Ti$_{13}$P$_{2}$S$_{27}$ [P1] was studied in HSE06+D3, where its density equals 3.43 g/cm³ and its energy above competing phases equals 55 meV/atom.

Within r²SCAN+rVV10, Ba6Sc2HfNbO12Br2 [P4mm, tetragonal] is found to have a density of 6.21 g/cm³, an energy above competing phases of 32 meV/atom, a cohesive energy of 6.35 eV/atom and a states at Fermi level of 0.08 per eV per atom.

Within r²SCAN+rVV10, Na$_{3}$C$_{4}$H [Pmma] is found to have a density of 1.52 g/cm³, an energy above competing phases of 109 meV/atom and a cohesive energy of 4.54 eV/atom.

ThCu$_{2}$Ge$_{2}$ [I4/mmm] was studied in r²SCAN, where its density equals 9.55 g/cm³, its energy above competing phases equals -48 meV/atom, its cohesive energy equals 4.81 eV/atom and its states at Fermi level equals 0.31 per eV per atom.

Within r²SCAN+rVV10, Mg2Sn2P2Te [R-3m] is found to have a density of 4.60 g/cm³, an energy above competing phases of 139 meV/atom and a cohesive energy of 3.25 eV/atom.

Experimentally, ZnSnP2 (chalcopyrite, I-42d) has a density of 4.53 g/cm³ (from lattice constants). zinc tin diphosphide (ZnSnP$_{2}$) [P$\bar{3}$m1] was studied in PBEsol, where its density equals 4.64 g/cm³, its energy above competing phases equals 92 meV/atom and its states at Fermi level equals 0.17 per eV per atom.

Within r²SCAN, ThNi$_{2}$Ge$_{2}$ [I4/mmm] is found to have a density of 9.80 g/cm³, a cohesive energy of 5.32 eV/atom and a states at Fermi level of 0.498 per eV per atom.

Measurements on Al2O3 (corundum, R-3c) find a cohesive energy of 731 kcal/mol. Measurements on Al2O3 (phase not stated) find a density of 3.98 g/cm³. aluminium oxide (Al$_{2}$O$_{3}$) [R$\bar{3}$] was studied in r²SCAN, where its density equals 3.86 g/cm³, its energy above competing phases equals 86 meV/atom and its cohesive energy equals 6.36 eV/atom.